First-principles data

Compound, Symmetry, Case, Theory, Remark, Result
Ba3SnTeS4, Cmcm, "K on Ba's site, site 8f at 0 0.35 0.02", DD-RSH-CAM, further charges may be stable, ε(−1/0) − E_v 0.73 eV; E_c − ε(−1/0) 2.64 eV
Y10IrAl3, P63/mmc, "(10-11) surface, ending in 2 Y over 2 Y and 3 Y and, on the other side, ending in Y over 2 Al", r2SCAN, -, mean surface energy γ 1.18 J/m^2; mean direction-averaged surface stress (tensile positive) 1.1 N/m
(102)-oriented CdBeO2 surface, #122, "outermost layer O, subsurface Cd2Be2O2", r2SCAN, -, displacement of surface oxygen atoms away from the middle of the slab -0.09 Å
(100)-oriented AlV3O9 surface, #15, "outermost layer half a plane of Al, subsurface O", r2SCAN, -, surface energy σ 0.69 J/m^2
Ba4Nb2O9, P63/m, "K on Ba's site, site 4f at 1/3 2/3 0.14", r2SCAN with HSE06 band edges, further charges may be stable, "zero-phonon energy for electron capture at a centre of charge 0 4.11 eV; relaxation energy E_rel (electron capture, initial charge 0) 1.53 eV; mean phonon energy ħω for electron capture at q = 0 49 meV; classical electron capture barrier for charge state 0 1.09 eV; vertical emission energy for radiative electron capture by the 0 state 2.58 eV; PL band width W(300 K) for electron capture by the 0 state 0.75 eV"
ZrSiS1−xSex (x = 0.75), #129, random solid solution, r2SCAN, -, cell volume per atom 18.3 A^3/atom
(0001)-oriented ordered Hf0.5Zr0.5N surface, #166, "outermost layer half a plane of Hf, subsurface N", r2SCAN, -, surface energy σ 3.01 J/m^2
VIrSi, Pnma, "(210) surface, ending in Si over V", r2SCAN, -, surface energy σ 2.37 J/m^2
CuInxRh1−xO2 (x = 0.5), #166, random solid solution, r2SCAN, -, avg. NN spacing (In–O) 2.17 Å; avg. NN spacing (Rh–O) 2.06 Å
(010)-oriented AgB3O5 surface, #33, "outermost layer BO, subsurface O, from the bulk band edges", r2SCAN, -, ionisation energy 6.66 eV
bixbyite diindium trioxide, #206, fluorine interstitial neighboring the fluorine interstitial, PBE0, F_i–F_i(0) can rearrange into a lower defect; F_i–F_i can rearrange into a lower defect, ε(−1/0) − E_v 1.30 eV
(101)-oriented Zr3Te surface, #82, "outermost layer Zr, subsurface Zr and Zr and, on the other side, outermost layer Te, subsurface Te and Zr", r2SCAN, -, mean surface energy γ 1.28 J/m^2; mean direction-averaged surface stress (tensile positive) 2.0 N/m